Rh2NbIn (Fm-3m)
functional: r²SCAN+rVV10
largest atom-resolved magnetic moment: 0.39 μ_B
saturation magnetisation μ_0M_s: 0.20 T
abs(P(EF)): 10 %
energy gain of the FM state over the most stable alternative spin configuration: 6 meV per magnetic atom

Y15WPt16P16 (Fmm2)
functional: r2SCAN
remark: the magnetic order is undecided
largest atom-resolved magnetic moment: 0.86 μ_B
saturation magnetisation μ_0M_s: 0.01 T
abs(P(EF)): 2 %
energy gain of the FM state over the most stable alternative spin configuration: 2 meV per magnetic atom

V16SbSe15 (No. 8)
functional: r2SCAN
largest atom-resolved magnetic moment: 2.38 μ_B
saturation magnetisation μ_0M_s: 0.00 T
abs(P(EF)): 0.00 %
energy gain of the FM state over the most stable alternative spin configuration: -199.5 meV per magnetic atom

NiIrO4 (P2/c)
functional: r2SCAN
remark: the magnetic order is undecided
largest atom-resolved magnetic moment: 1.15 μ_B
saturation magnetisation μ_0M_s: 0.00 T
abs(P(EF)): 0.00 %